First-principles data

With r²SCAN+rVV10, we obtain for I4mm BaSrTi2O6(110) [perovskite (100)] on F-43m InP(110) a work of separation of 0.712 J/m², a shortest distance across of 2.22 Å and an interface dipole of -0.157 eV. With r²SCAN+rVV10, we obtain for F-43m BAs(111)B on I41/amd HfSiO4(100) a work of separation of 0.903 J/m², a shortest distance across of 1.35 Å and an interface dipole of 1.19 eV.